Simulation summary

## AlSiP in R3m
r2SCAN's bands fitted to HSE06's (with spin-orbit coupling) results
input bandgap (HSE06+SOC): 1.72 eV

## CsGaSe$_3$ in P2$_1$/c
r2SCAN's bands fitted to HSE06's (with spin-orbit coupling) results
input bandgap (HSE06+SOC): 2.71 eV

## Cu2BeSnTe4 in I-4
r2SCAN's bands fitted to HSE06's (with spin-orbit coupling) results
input bandgap (HSE06+SOC): 0.70 eV

## wurtzite GaN in P63mc
r2SCAN's bands fitted to HSE06's (with spin-orbit coupling) results
input bandgap (HSE06+SOC): 3.20 eV

## Sr3Co(CN)3 in P63/m
r2SCAN's bands fitted to HSE06's (with spin-orbit coupling) results
input bandgap (HSE06+SOC): 1.68 eV

## Cu$_2$ZnGeTe$_2$S$_2$ in P1, temperature: 300, bands: hse06, carriers: electrons, doping: 19
r2SCAN's bands fitted to HSE06's (with spin-orbit coupling) results
input bandgap (HSE06+SOC): 1.27 eV

## Ba$_2$SrUO$_6$ in P2$_1$/c
r2SCAN's bands fitted to HSE06's (with spin-orbit coupling) results
input bandgap (HSE06+SOC): 3.82 eV

## LaIn$_3$S$_6$ in P2$_1$/m
r2SCAN's bands fitted to HSE06's (with spin-orbit coupling) results
input bandgap (HSE06+SOC): 2.00 eV